First-principles data

[r²SCAN] Mg₂Y₃Al in P-3m1: elastic constant C33 = 125.7 GPa, elastic constant C44 = 30.20 GPa, Poisson's ratio (Hill average) = 0.223, longitudinal speed of sound in a polycrystal = 5.205 km/s, transverse speed of sound in a polycrystal = 3.109 km/s, elastic Debye temperature = 346.0 K
[HSE] Sc₆Zn₆SnSi₂ in C2/m (remark: doubtful: it includes the strain energy of another functional's geometry): formation energy = -0.42 eV/atom